Formula & Symmetry & Case & Theory & Remark & Result \\
\hline
γ-MoC & P-6m2, #187 & Mo-site Ga (Ga$_\text{Mo}$), 1 in 18 & GGA-PBEsol & - & near-Fermi-level density of states (DOS, window half-width ≈ 0.4 eV) 0.303 states/eV per atom \\
Zr4PdAg & P4/mmm & (110) surface, 9.3 Å film & EAM (force field) & - & surface formation energy 1.42 J/m2 \\
Pb$_8$Te (001) surface & I4/mmm, #139 & 7.5 Å film & r²SCAN+SOC & - & computed band gap E$_g$ 0.00 eV \\
Be$_4$SO$_3$ & Imma, #74 & - & GGA-PBEsol & doubtful: the cell and its end members may not have kept one structure & formation energy referenced to the P42/mnm phases of BeO and BeS 204.9 meV/atom \\
Si$_7$CGe$_6$ & R3, #146 & Si-site Al (Al$_\text{Si}$) (site 2 of 3), 1 in 14 & GFN1-xTB (tight binding) & - & computed largest eigenvalue gap in the neighborhood of the Fermi level 0.459 eV; computed E$_{gap}$ (HOMO-LUMO) 0.000 eV \\
CaMnRuSi$_2$ (100) surface & I-4m2, #119 & 7.9 Å film & HISS & - & magnetization M 0.75 μ_B/atom \\
PdCuAl2 & P4/mmm & Co substituting for Cu, 1 in 8 & HSE & doubtful: it includes the strain energy of another functional's geometry & substitution energy 0.11 eV \\
MgLaSn & P4/nmm & (100) surface, 18.4 Å film & optB88-vdW & - & near-Fermi-level density of states (DOS, window half-width ≈ 0.2 eV) 1.001 states/eV per atom \\
SrCa$_2$Zn$_2$ (100) surface & Cmmm, #65 & 6.6 Å film & HSE & doubtful: it includes the strain energy of another functional's geometry & surface formation energy 0.60 J/m2 \\
Fe$_2$ZrSi$_2$ (100) surface & I4/mmm, #139 & 5.7 Å film & GGA-PBEsol & - & mean NN distance 2.344 Å; slab thickness between the outermost nuclei 3.949 Å; minimum nearest-neighbour distance 2.190 Å \\
ordered AgTe$_{0.25}$Se$_{0.25}$S$_{1.5}$ & P1, #1 & - & TPSS & - & electron effective mass 0.49 m₀ \\
CaYAuSn (110) surface & F-43m, #216 & 12.9 Å film & r²SCAN+SOC & - & electron work function 3.43 eV \\
Rb$_2$Cu$_2$TiS$_4$ & P4$_2$/mcm, #132 & Ti-site Sb (Sb$_\text{Ti}$), 1 in 4 & LDA & doubtful & total spin magnetic moment of the cell 0.087 μ_B; largest atomic spin magnetic moment 0.026 μ_B \\
Hf$_2$N (001) surface & Pnnm, #58 & 4.8 Å film & optB88-vdW & - & electron work function 3.68 eV \\
ordered Ga$_{0.8}$Al$_{0.2}$P (11-20) surface & R3m, #160 & 5.8 Å film & AM05 & - & electron affinity 4.91 eV \\
K2Li4SbAs & Pmm2 & - & HSE & - & harmonic mean of the directional hole effective masses 0.381 m₀; formation energy referenced to the Pmmn phases of KLi$_2$As and KLi$_2$Sb 7.430 meV/atom \\